Computed values

r2SCAN+rVV10 run on freestanding (111)-oriented film of cubic HfO2 (P-43m, 5 cation layers thick), in-plane lattice relaxed, with areas as cut, bare, held to its symmetry (remark: not checked against measurements; keeps its phase only while its symmetry is held) finished: lower principal in-plane strain from the bulk's lattice (positive if tensile) = -3.18 %, higher principal in-plane strain from the bulk's lattice (positive if tensile) = -3.18 %, energy gained by relaxing the in-plane lattice = 49.3 meV per cation
r2SCAN+rVV10 run on M-phase (P21/c) Hf0.5Zr0.5O2 (001) film with 6 layers of metal ions and vacuum on both sides, Hf/Zr alternating plane by plane, lateral cell relaxed, areas of the unrelaxed cut, unpassivated (remark: not checked against measurements; the film left that phase as it relaxed, and what it became depends on the search) finished: lower principal in-plane strain from the bulk's lattice (positive if tensile) = -7.54 %, higher principal in-plane strain from the bulk's lattice (positive if tensile) = 6.17 %, energy gained by relaxing the in-plane lattice = 135.6 meV per cation
r2SCAN+rVV10 run on slab model of the tetragonal ZrO2 (001) surface (P42/nmc, free-standing, 2 cation layers), indices referred to a 3.6 × 3.6 × 5.2 Å cell, in-plane lattice parameters optimized, as-cut areas used, clean surfaces (remark: not checked against measurements) finished: lower principal in-plane strain from the bulk's lattice (positive if tensile) = -8.48 %, higher principal in-plane strain from the bulk's lattice (positive if tensile) = 9.64 %, energy gained by relaxing the in-plane lattice = 438.5 meV per cation
r2SCAN+rVV10 run on freestanding corundum-type Al2O3 (α phase, R-3c) nanosheet with (10-10) faces and a thickness of 12 cation layers, indices referred to a 4.8 × 4.8 × 13.0 Å cell, in-plane lattice parameters optimized, as-cut areas used, clean surfaces (remark: not checked against measurements) finished: lower principal in-plane strain from the bulk's lattice (positive if tensile) = -1.23 %, higher principal in-plane strain from the bulk's lattice (positive if tensile) = -0.69 %, energy gained by relaxing the in-plane lattice = 6.3 meV per cation